organosilicate glass (SiCOH) with one methyl group to three Si (modelled as Si30C10O55H30), reaction Si-O + HBr → Si-Br + H-O of one molecule with one Si-O bond, at one 1.63 Å bond picked for a low product, with the attacked Si bonded to 3 O and 1 C, and the leaving O to 2 Si at an angle of 151° to the bond, in the product; r²SCAN+rVV10 (remark: the glass is a bond-switching model); Si(attacked)–O(leaving) distance 4.24 angstrom; internuclear distance r between the attacked silicon and the bromine of the attacking molecule 2.24 angstrom; distance between the Br of the molecule and the transferred H 2.50 angstrom; interatomic distance between the departing O and the migrating H 0.97 angstrom